Calculated properties

At the r2SCAN+rVV10 level, the reaction [C6H6N]* + HfI4 → I* + [C6H6N]HfI3* at a full inhibitor layer of aniline (bound by aniline → C6H6N* + ½ H2; 2.7 per nm²) on bare W(110) (1.48 nm² cell) shows a Bader charge on the reacting W atom in the transition state of 0.16 e, a Bader charge on the reacting N atom in the transition state of -1.24 e, a Bader charge on the reacting Hf atom in the transition state of 2.05 e and a Bader charge on the reacting I atom in the transition state of -0.52 e.